Computed values

## In2AlN3 (P3m1)
DFT (r2SCAN) results
lattice parameter a: 3.397 Å
c-axis lattice parameter: 16.63 Å

## Ti8Si7Ge (P2/m)
DFT-PBEsol results
lattice parameter a: 7.574 Å
lattice parameter b: 3.602 Å
c-axis lattice parameter: 8.394 Å

## cubic ordered Mg0.75Zn0.25S (Pm-3m, #221)
DFT-PBEsol results
lattice parameter a: 5.140 Å
theoretical density: 3.259 g/cm^3
average nearest-neighbor distance: 2.570 Å
average distance between S and its 6 nearest neighbours: 2.570 Å

## orthorhombic Ta3Ge2Si4 (C222, #21)
DFT-PBE results
lattice parameter a: 4.867 Å
lattice parameter b: 8.464 Å
c-axis lattice parameter: 6.670 Å
theoretical density: 9.675 g/cm^3
average nearest-neighbor distance: 2.589 Å
shortest interatomic distance: 2.539 Å

## delafossite RhCuO2, substitutional Pd impurity at the Rh site, 1 out of 7
DFT-PBEsol results
lattice parameter a: 3.082 Å
c-axis lattice parameter: 16.98 Å
mean distance between the dopant and its 6 nearest neighbours: 2.094 Å
change in cell volume per atom: 0.884 %

## orthorhombic Ta2Hf3C5 (Immm, #71), substitutional B impurity at the C site (next to 2 Hf and 4 Ta), 10% B substitution
DFT-PBEsol results
lattice parameter a: 3.219 Å
lattice parameter b: 4.557 Å
c-axis lattice parameter: 16.11 Å
mean distance between the dopant and its 6 nearest neighbours: 2.292 Å
change in cell volume per atom: 0.868 %

## NiCu (P-6m2), Fe substituting for Ni, 1 in 18
DFT-PBE results
lattice parameter a: 2.511 Å
c-axis lattice parameter: 4.175 Å
mean distance between the dopant and its 12 nearest neighbours: 2.532 Å
change in cell volume per atom: 0.414 %

## PtNiSi (F-43m), Pd substituting for Pt, 1 in 8
DFT-PBEsol results
lattice parameter a: 5.478 Å
mean distance between the dopant and its 4 nearest neighbours: 2.377 Å
change in cell volume per atom: -0.069 %

## orthorhombic Zr2HfN3 (Immm, #71)
DFT-PBEsol results
lattice parameter a: 3.207 Å
lattice parameter b: 4.533 Å
c-axis lattice parameter: 9.630 Å
theoretical density: 9.560 g/cm^3
average nearest-neighbor distance: 2.252 Å
shortest interatomic distance: 2.237 Å

## PuNi3-type Fe3Th (R-3m, #166), substitutional Hf impurity at the Th site (16-fold site), 16.7% Hf substitution
DFT (r2SCAN) results
lattice parameter a: 5.146 Å
c-axis lattice parameter: 25.10 Å
mean distance between the dopant and its 16 nearest neighbours: 3.071 Å
change in cell volume per atom: -2.435 %

## trigonal VWS2Se2 (P3m1, #156), substitutional P impurity at the S site (next to 3 W), 1 out of 8
r²SCAN+D3(BJ) results
lattice parameter a: 3.256 Å
c-axis lattice parameter: 12.35 Å
mean distance between the dopant and its 3 nearest neighbours: 2.402 Å
change in cell volume per atom: -0.516 %

## monoclinic ordered WSe1.5S0.5 (Cm, #8)
r²SCAN+D3(BJ) results
lattice parameter a: 11.32 Å
lattice parameter b: 6.532 Å
c-axis lattice parameter: 7.487 Å
theoretical density: 8.812 g/cm^3
average nearest-neighbor distance: 2.466 Å
lattice parameter β (conventional cell): 119.9 deg